diamond cubic silicon, S–Sb defect pair ($\mathrm{S_{Si}}$–$\mathrm{Sb_{Si}}$), q = 0, C3v; RPBE at r²SCAN's lattice; mean bond length d_S–Si from the defect S to its 3 nearest Si atoms (64-atom host supercell) 2.329 Å
4H-SiC in P63mc, S on C's site next to Ti on Si's site, 4H polytype, charge 0, C3v symmetry; RPBE at r²SCAN's lattice; average distance between the defect S atom and 3 neighboring Si atoms 2.171 Å